Calculated properties

(101) surface of α-cristobalite SiO₂ with a single-silanol density of 4.9 nm⁻², C atom (in a molecule with no bond to the surface; bonded to 3 H and N; one of 8 alike) of intact adsorbed Sn(NMe2)4, adsorption density 0.61 nm⁻² | HSE06 ΔSCF on r2SCAN+rVV10 geometries (remark: not checked against measurements) | core-level C 1s binding-energy shift (relative to C bonded to 3 H and N in gaseous Sn(NMe2)4): 0.73 eV